| Compound | Symmetry | Case | Theory | Remark | Result |
|---|---|---|---|---|---|
| Si-Si bond cleavage in SiH₂(OH)-SiH₂OH (a cluster model of silicon) by HF in aqueous solution | - | microsolvated by 3 extra waters, 1 mol/L etchant, associative route | ωB97M-V/SMD//B3LYP-D4 | this method missed its lab check | free energy of activation ΔG_act (25 °C, max. rise from reactants or any prior minimum) 63.5 kJ mol⁻¹; log10 of the pseudo-first-order Eyring rate constant per bond in s⁻¹ at 25 °C and 1 mol/L etchant 1.7; per-bond log_10(k_TST/L mol⁻¹ s⁻¹) at 25 °C in the dilute limit 1.7 |
| monoclinic hafnium dioxide | P2₁/c | Nᵢ-Hᵢ, charge 0, atom: O with 1 N at 1.49 Å and 3 Hf at 2.18 to 2.21 Å, 1.5 Å from the defect | HSE06 ΔSCF on r2SCAN geometries | such values missed their lab check | O 1s core-level shift relative to the same site in the perfect crystal 2.25 eV; O 1s XPS chemical shift vs. the mean of all oxygen sites in the defect-free crystal 1.99 eV |
| elemental silicon (Si) | - | Pt_Si center, charge -1, spin 1/2, about C1 symmetry, nucleus: Si with 1 Pt at 2.34 Å and 3 Si at 2.34 to 2.38 Å, 2.34 Å from the atom with the most spin | DFT-HSE06 | not the lowest state that a search found; the ground state is unsure; rough, as it's sensitive to the k-mesh; the isotropic part lacks core polarization | isotropic ²⁹Si hyperfine parameter A_iso -126 MHz; anisotropic ²⁹Si hyperfine constant b (A∥ = a + 2b) -18.9 MHz |
| amorphous InGaZnO4 of low density (4.75 g/cm³) | - | Zn atom (bonded to 4 O; 3.48 Å from the defect) at an O vacancy (charge 0; the missing O was bonded to 3 In and 1 Ga; nearest metals In at 2.0 Å, Ga at 2.0 Å, In at 2.2 Å, In at 2.5 Å and Zn at 3.5 Å) | HSE06 on r2SCAN geometries | such values missed their lab check; a learned potential made the glass | ⁶⁷Zn NMR quadrupolar coupling parameter C_Q -16.8 MHz |